Calculated properties

bare Cu(111), reaction Ru(tmm)(CO)3 → Ru(tmm)(CO)2* + CO* (Ru(tmm)(CO)3 = tricarbonyl(trimethylenemethane)ruthenium) at a full inhibitor layer of acetylacetone (enol) (bound by Hacac → C5H7O2* + ½ H2; 2.7 per nm²), less one molecule per cell,, 1.48 nm² cell, gas at 10 Pa by transition-state theory on optB88-vdW//r²SCAN+rVV10 (remark: not checked against measurements; an unconfirmed saddle; the inhibitors move aside, over an unknown barrier; with estimated vibrations) -> Arrhenius activation energy of the reaction from the adsorbed state (250 °C) 0.58 eV, log10 of the rate constant of the reaction from the adsorbed state in s⁻¹ (250 °C) 7.5, log10 of the reverse rate constant in s⁻¹ (250 °C) 3.3, log10 of the forward rate per site in s⁻¹, ignoring the reverse reaction (250 °C) 0.0
amorphous InGaZnO4, Zn atom (bonded to 4 O; 3.64 Å from the defect) at an O vacancy holding one H (charge -1; as H on metal; the missing O was bonded to 2 Ga and 1 Zn; nearest metals Zn at 1.6 Å, Ga at 1.8 Å, Ga at 1.9 Å, Zn at 3.2 Å and In at 3.3 Å) by r²SCAN (remark: such values missed their lab check; a learned potential made the glass; it may ionize in a larger cell; metals trap two of the electrons, and in HSE06 such forms are almost never as stable as charge +1; the sign means little, as η is near 1) -> quadrupole coupling C_Q of ⁶⁷Zn 16.7 MHz, field-gradient asymmetry η 0.98
Mo(NH2)* decomposition to Mo(NH)* + H* over Mo/N-terminated β-Mo2N(001) by harmonic transition-state theory on r²SCAN+rVV10//rev-vdW-DF2 (remark: the same calculation in rev-vdW-DF2 missed its lab check on barriers) -> log10 of the forward rate constant in s⁻¹ (200 °C) 0.2, log10 of the forward rate constant in s⁻¹ (300 °C) 2.5, log10 of the forward rate constant in s⁻¹ (400 °C) 4.1
an O vacancy near the interface of amorphous Al2O3 on amorphous InGaZnO4, 6.4 Å into the amorphous InGaZnO4 from interface 1, total charge 0, reaction: the O vacancy + H2 → 2 H on its cations by HISS + transition-state theory with a kT/h prefactor (remark: one path at one site in one model; an end point may not be fully relaxed; more than one step, with one saddle converged; not checked against measurements) -> log10 of the zero-point-corrected forward rate per second (at 125 °C) -7.7, log10 of the zero-point-corrected forward rate per second (at 400 °C) 1.0, log10 of the zero-point-corrected reverse rate per second (at 125 °C) -3.2, log10 of the zero-point-corrected reverse rate per second (at 400 °C) 3.6
Ga2O3 (amorphous), Ga atom (neighbours O at 1.91, 1.92, 1.99 and 2.16 Å; nearest metal Ga at 2.98 Å; 2.01 Å from the defect) with the most spin in its sphere at an O vacancy holding one H (charge 0; as H on metal; the missing O was bonded to 3 Ga; nearest metals Ga at 1.9 Å, Ga at 2.0 Å, Ga at 2.4 Å, Ga at 3.4 Å and Ga at 3.6 Å) by HSE06 on r²SCAN geometries (remark: a learned potential made the glass; it may ionize in a larger cell; this form is never the stable one in HSE06) -> net s spin on the atom (in its PAW sphere) 0.230 electrons, net p spin on the atom (in its PAW sphere) 0.080 electrons, net d spin on the atom (in its PAW sphere) 0.005 electrons
CH3NC(CH3)N adspecies on the Al termination of RuAl(100) by optB88-vdW//rev-vdW-DF2 (remark: the same calculation in rev-vdW-DF2 missed its lab check; the program warned about an electronic state) -> formation energy (against CH4(g), NH3(g) and H2(g)) 1.59 eV
aqueous cleavage of the Si-O bond of Si(OH)3-OH by HF2⁻ with NH4⁺, 3 further explicit waters, etchant at 1 mol/L, its parts already together, associative path by ωB97M-V/SMD//B3LYP-D4 (remark: this method missed its lab check) -> electronic energy of the reactant complex relative to the separated reactants -53.7 kJ/mol, electronic energy of the first transition state relative to the separated reactants (Si-F forms and H transfer) -15.2 kJ/mol, electronic energy of the first intermediate relative to the separated reactants (adduct) -39.2 kJ/mol, electronic energy of the second transition state relative to the separated reactants (H transfer) -33.0 kJ/mol, electronic energy of the second intermediate relative to the separated reactants (adduct) -50.2 kJ/mol, electronic energy of the third transition state relative to the separated reactants (Si-O breaks) -47.6 kJ/mol
gas-phase dissociative ionization e⁻ + Ir(CNMe) → Ir + CNMe⁺ + 2 e⁻, CNMe: methyl isocyanide by B2GP-PLYP-D3(BJ)//ωB97X-D3(BJ) (remark: not checked against measurements) -> thermochemical threshold energy at 0 K 14.23 eV
Sc-doped SrHfO3 perovskite with 1 Sc on Hf sites and 1 interstitial hydrogen per 8 f.u., lowest arrangement found, stress-free, space group P1, pseudocubic axes a ≤ b ≤ c, single domain at 0 K and fixed strain by r²SCAN+rVV10 with PBEsol's Born charges and ε∞ (remark: not checked against measurements) -> permittivity between fields of ±1 MV/cm (along c) 28.1, polarization induced by 1 MV/cm (along c, in the stiffer sense) 2.40 μC/cm², energy density stored at 1 MV/cm (along c, in the stiffer sense) 1.19 J/cm³, polarization induced by 1 MV/cm (along c, in the softer sense) 2.40 μC/cm², energy density stored at 1 MV/cm (along c, in the softer sense) 1.21 J/cm³
polar o-Hf0.5Zr0.5O2 with 6.25% of the cations replaced by B and 1.56% of the O sites left vacant as compensation, stress-free, one quasi-random Hf15Zr15B2O63 cell, single domain, axis 1 the long one and 3 along the polarization as counted from fluorite by HSE (remark: not checked against measurements) -> piezoelectric constant d33,f of a clamped film (along c) -3.21 pm/V
the reaction AlI* → Al* + I* on Al/Co-terminated CoAl(110) by optB88-vdW//rev-vdW-DF2 (remark: the same calculation in rev-vdW-DF2 missed its lab check; an earlier saddle may be higher) -> activation barrier from the adsorbed reactant 0.44 eV, energy of the transition state relative to the gas-phase reactant -2.57 eV
gas-phase dissociation iPrOH⁺ → iPr + OH⁺, parent molecule: isopropanol by ωB97M-V//ωB97X-D3(BJ) (remark: not checked against measurements) -> dissociation energy at 0 K 7.14 eV
aqueous-phase [Fe(C6H5O7)(OH)(H2O)2]−, octahedral, sextet, ligand bound by 1 alcohol O and 2 carboxyl O, protonated at carboxyl O; ligand, in any protonation state: citrate by ωB97M-V/SMD//B3LYP-D4 with no outer waters -> HOMO energy -9.494 eV, LUMO energy (may be a diffuse state) -0.483 eV, continuum solvation energy -389.5 kJ/mol, dipole moment (about the center of mass) 20.02 D
W self-diffusion along the Σ7 (321)[-111] symmetric tilt grain boundary in bcc W by GGA-PBEsol (remark: the same calculation in r2SCAN missed its lab check) -> formation energy of the W vacancy 2.16 eV, formation energy of the W self-interstitial 2.24 eV
Sn-substituted rutile TiO2 (1 Sn_Ti per 8-f.u. cell), (110) film at -2% biaxial strain, space group C2/m, the ideal rutile cell's axes a ≤ b by r²SCAN+rVV10 (remark: not checked against measurements) -> lattice constant a 4.595 Å, lattice constant b 4.595 Å, lattice constant c 2.923 Å, volume per formula unit 30.84 Å³, largest deviation of a cell angle from 90° 1.8 degrees
zirconium trialuminide (space group Pm-3m), randomly placed Al vacancies, 5.8 per 100 lattice sites, or 8% of the Al sites by r²SCAN on PBEsol geometries -> density of states at the Fermi level 0.29 states/(eV atom)
otherwise H-terminated Si(001)-(2×1) with rebonded SB steps, reaction SiHCl3(g) → SiHCl2* + Cl* (dissociative adsorption) at the two atoms of the upper terrace's last dimer (bare Si and bare Si), 4.73 nm² cell by HSE06-D3(BJ)//r²SCAN+rVV10 (remark: r2SCAN+rVV10 missed its lab check on barriers; a bare dimer is flat rather than buckled in some state) -> activation barrier (from the adsorbed state) 0.23 eV, transition-state energy (relative to the separated reactants) -0.27 eV, reverse barrier 2.26 eV, overall barrier (largest rise from any state to a later one) 0.23 eV
3C-carborundum, Va_Si, 3C polytype, charge -1, spin 3/2, about Td symmetry, nucleus: C with 4 Si at 1.88 to 1.91 Å, 2.96 Å from the atom with the most spin, mean of 12 alike by HSE -> principal ¹³C hyperfine value (smallest in size) 3.62 MHz, principal ¹³C hyperfine value (middle in size) 3.64 MHz, principal ¹³C hyperfine value (largest in size) 7.23 MHz, core-polarization part of the isotropic ¹³C hyperfine coupling -1.13 MHz
Be–Sr pair (neutral atoms, isolated), lowest electronic state found, relative to the separate atoms by scalar-relativistic ωB97M-V (remark: not checked against measurements) -> interaction energy (2.4 Å apart) 1.456 eV, interaction energy (2.6 Å apart) 0.900 eV, interaction energy (2.8 Å apart) 0.458 eV, interaction energy (3 Å apart) 0.202 eV
self-trapped holes (a peroxide at charge +2) in amorphous In-Ga-Zn oxide (In:Ga:Zn = 3:1:2), on atoms within a few Å of an O site at the top of the valence band, originally bonded to Ga at 1.97 Å, Zn at 1.97 Å, Zn at 2.01 Å, Zn at 2.03 Å by HISS (remark: a learned potential made the glass; not checked against measurements, and a related check on crystals missed; one site in one model) -> transition level below conduction band (+2/0) 1.74 eV, transition level above valence band (+2/0) 1.37 eV
gaseous Mo(EtCp), name: (ethylcyclopentadienyl)molybdenum by binary-encounter-Bethe (BEB) theory on Hartree-Fock orbitals with an ωB97M-V threshold (remark: not checked against measurements; Hartree-Fock's electronic state may differ from DFT's) -> total electron-impact ionization cross section at 8 eV 0.835 Å², total electron-impact ionization cross section at 10 eV 1.89 Å², total electron-impact ionization cross section at 12 eV 3.27 Å², total electron-impact ionization cross section at 15 eV 5.48 Å², total electron-impact ionization cross section at 20 eV 9.85 Å², total electron-impact ionization cross section at 30 eV 16.0 Å²
wurtzite-type GaN with gadolinium substituted on 25% of the cation sites, stress-free, one quasi-random Ga36Gd12N48 cell, single domain by r²SCAN+rVV10 (remark: this method missed its lab check) -> piezoelectric constant d33 9.7 pm/V, piezoelectric constant d31 -4.5 pm/V, piezoelectric constant d15 -5.5 pm/V, piezoelectric constant d33,f of a clamped film (along c) 5.58 pm/V
uncovered (0001) face of cobalt, B atom (in BCl; bonded to Cl, and to 3 Co of the surface) of reacted BCl3 (split into BCl (on Co) and 2 × Cl (on Co)), coverage 1.19 per nm² by PBEsol ΔSCF on r²SCAN+rVV10 geometries (remark: not checked against measurements; other products may be lower) -> core-level B 1s binding-energy shift (relative to B bonded to 3 Cl in gaseous BCl3, after adding the adsorbate-free surface's work function) -5.50 eV
the reaction SiH4* → SiH3* + H* on Mo(110) precovered with 4.5 N(CH3)2 per nm², 1.12 nm² cell by rev-vdW-DF2 (remark: this method missed its lab check on clean surfaces' barriers; the layer rearranges into a higher form than its reference, and a lower one may exist; an adsorbed state may be short-lived; it may split as it lands) -> activation barrier from the adsorbed reactant 0.13 eV
CCCC adspecies on the Si termination of CoSi2(111) by RPBE//rev-vdW-DF2 (remark: the same calculation in rev-vdW-DF2 missed its lab check; the surface itself rearranges) -> formation energy (against CH4(g) and H2(g)) 9.02 eV
gaseous ScF2, name: scandium difluoride by r²SCAN-D4//ωB97X-D3(BJ) -> adiabatic ionization energy 6.91 eV
HBr-induced splitting of WO2(OH)-OWO2OH (WO3 model cluster) at its W–O bond under aqueous conditions, 3 further explicit waters, etchant at 1 mol/L, its parts already together, a path on which the metal first binds the new group by PBE0-D3(BJ)/SMD//B3LYP-D4 (remark: this method missed its lab check; includes the metal's uptake of water; the metal may hold too few waters; forms with a further bridge, which can be much lower, were left out) -> Gibbs energy of the reactant complex relative to the separated reactants (25 °C) -13.5 kJ/mol, Gibbs energy of the first transition state relative to the separated reactants (W-Br forms, 25 °C) 48.0 kJ/mol, Gibbs energy of the intermediate relative to the separated reactants (with the bond whole and a new group other than water on the metal, 25 °C) 4.7 kJ/mol, Gibbs energy of the second transition state relative to the separated reactants (W-O breaks, 25 °C) 29.2 kJ/mol, Gibbs energy of the product complex relative to the separated reactants (25 °C) 10.7 kJ/mol
hcp Ru (10-13)[1-210] symmetric tilt grain boundary containing Mn, substituting for Ru 2.3 Å from the boundary plane, one solute atom per 0.67 nm² by r²SCAN (remark: this method missed its lab check) -> segregation energy from a substitutional site in bulk Ru (negative if bound) -0.08 eV
Si2N2O on (001) silicon, Si atom (bonded to 2 N at 1.74 to 1.79 Å and 2 Si at 2.39 to 2.40 Å; 0.7 Å into the Si from the interface) in a stack by HSE (remark: one small model of the interface) -> intrinsic-atomic-orbital (IAO) charge of Si (ground state) 0.87 e
the reactant complex of the gas-phase ligand exchange Ni(CH2CHCH2)Cp + Al(CH3)3 → Ni(CH2CHCH2)(CH3) + Al(CH3)2Cp, singlet by ωB97X-D3(BJ) -> entropy at 298 K and 1 bar relative to the separated reactants -176.3 J/(mol K), total Hirshfeld charge on the first reactant's atoms 0.18 e
α-cristobalite SiO2(101) slab terminated by 4.9 single Si–OH groups per nm² of surface, etch step (*O)SiF3 + CH2F2(g) → *OCH2F + SiF4(g) (CH2F2 breaking the last Si-O back bond; once the site has reacted with 2 HF), 1.63 nm² cell by transition-state theory on HSE06-D3(BJ)//r²SCAN+rVV10 (remark: r2SCAN+rVV10 missed its lab check on barriers) -> log10 of the rate of crossing the barrier in s⁻¹ (from the gas at 1 Torr, per free site, 25 °C) -40.4, log10 of the rate of crossing the barrier in s⁻¹ (from the gas at 1 Torr, per free site, 250 °C) -23.1, log10 of the rate of crossing the barrier in s⁻¹ (from the gas at 1 Torr, per free site, 600 °C) -13.7, log10 of the rate constant of crossing the barrier in s⁻¹ (from the adsorbed state, 25 °C) -34.9, log10 of the rate constant of crossing the barrier in s⁻¹ (from the adsorbed state, 250 °C) -15.6, log10 of the rate constant of crossing the barrier in s⁻¹ (from the adsorbed state, 600 °C) -5.3
monoclinic zirconium oxide (space group P21/c), Ta_i by r²SCAN with HSE06 band edges (remark: a lower state may be missing; spin-orbit coupling matters here, and is left out; less sure for a partly filled d or f shell; an unsure finite-size correction; the host's gap may be too narrow) -> transition level above valence band (+5/+4) 2.26 eV, transition level below conduction band (+5/+4) 2.94 eV, transition level above valence band (+4/+3) 2.99 eV, transition level below conduction band (+4/+3) 2.21 eV